HfB2O5 [I41/amd] was studied in DFT (r2SCAN), where its E_f equals -2.9 eV per atom. lithium molybdenum fluoride (LiMoF6) [No. 148] was studied in DFT (r2SCAN) (remark: the magnetic order is undecided), where its net spin moment equals 0.1 μB per atom.